DFT-HSE06 predicts that the potassium interstitial in quartz (SiO₂) [P3₂21] (net spin 0 μB at charge +1 and 1 μB at charge 0) (remark: one charge is never the lowest (negative U); one vibration describes it poorly; such values missed their lab check) has a dimensionless Huang–Rhys coupling constant S for the defect relaxing in charge state +1 from its charge 0 geometry of 140, an effective vibrational quantum ħΩ at charge +1 along the generalized coordinate Q between charge states +1 and 0 of 22 meV, an effective vibrational quantum ħΩ at charge 0 along the generalized coordinate Q between charge states +1 and 0 of 24 meV and a PL FWHM (0 K, hole capture, initial charge 0) of 0.68 eV.